compound  space group  case  method  remark  smallest-magnitude principal value of the ¹⁷⁷Hf hyperfine tensor [MHz]  principal component of A(¹⁷⁷Hf) with the second-largest magnitude [MHz]  largest-magnitude principal value of the ¹⁷⁷Hf hyperfine tensor [MHz]
baddeleyite-type hafnium dioxide  -  Nb–N defect pair (Nb_Hf–Nᵢ), charge -1, spin 1/2, about C1 symmetry, nucleus: Hf with 7 O at 2.05 to 2.24 Å, 4.09 Å from the atom with the most spin  hybrid DFT (HSE06)  hardly checked against measurements for such a metal; this charge is never the stable one; the isotropic part lacks core polarization  5.19  5.22  6.81
HfZrO₄ (hafnium zirconate)  Pc, monoclinic  La–H defect pair (La_Zr–Hᵢ), polar orthorhombic phase, Hf and Zr in alternate (001) planes, charge -1, spin 1/2, about C1 symmetry, nucleus: Hf with 7 O at 2.06 to 2.23 Å, 3.37 Å from the atom with the most spin  hybrid DFT (HSE06)  hardly checked against measurements for such a metal; this charge is never the stable one; the isotropic part lacks core polarization  21.0  23.3  23.8